Calculated properties

Ca4Tl3Ge4 in C2/m
functional: DFT (r2SCAN)
volumetric mass density: 6.33 g/cc
atomization energy per atom: 3.21 eV per atom
density of states at the Fermi energy: 0.351 per eV per atom

UWB2 in Pnma
functional: DFT (r2SCAN)
max. atomic moment: 1.50 μB
Js: 0.00 T
Fermi-level spin polarization magnitude: 0.0 %
E(lowest non-FM order) − E(FM): -14 meV per magnetic atom

Ba3PCl3 in Pm-3m
functional: r2SCAN+D3
net spin moment: 0.00 Bohr magnetons per atom

Al3PS3 in Pm
functional: DD-RSH-CAM
theoretical lowest direct band-to-band transition energy minus band gap in DD-RSH-CAM: 0.00 eV

O3-sodium ferrite
functional: derived from harmonic phonons (r2SCAN+U, with PBEsol+U's Born charges)
harmonic volumetric heat capacity at 298 K (r2SCAN+U): 3.14 MJ/(m³·K)

Na3YF6 (sodium hexafluoroyttrate) in R3
functional: a switching path (energies and Berry phases in LDA)
intrinsic ferroelectric switching field Esw: 60.5 MV/cm

SrS3 in Pmmn
functional: DFT (r2SCAN)
E_form: -1.08 eV per atom

CaPdSb in F-43m
functional: DFT (r2SCAN)
theoretical VBM–CBM gap: 0.00 eV